Simulation summary

Crystal	Symmetry	Case	Theory	Remark	Electron affinity χ [eV]
(110) K₃DyAs₂S₈ surface	No. 15	K termination above As, from the bulk band edges	r²SCAN+rVV10	4f levels left out	3.74